First-principles data

When MoRh4Pt4 in I4/mmm is calculated with SevenNet-0 (machine-learned potential) (remark: without LO-TO splitting), the highest phonon wavenumber at q = 0 (without LO–TO splitting) is 177 cm⁻¹.

When orthorhombic KLiBr<sub>2</sub> in Cmcm is calculated with PET-MAD-S 1.6 (machine-learned potential) (remark: without LO-TO splitting), the highest phonon wavenumber at q = 0 (without LO–TO splitting) is 356 cm⁻¹.

We ran GGA-PBEsol on tetragonal YCo<sub>2</sub>Ge<sub>2</sub> in P4/nmm (remark: without LO-TO splitting) and found that its highest phonon wavenumber at q = 0 (without LO–TO splitting) is 295 cm⁻¹.

We ran SevenNet-l3i5 (machine-learned potential) on hexagonal Ru<sub>2</sub>IrCo in P-6m2 (remark: without LO-TO splitting) and found that its highest phonon wavenumber at q = 0 (without LO–TO splitting) is 299 cm⁻¹.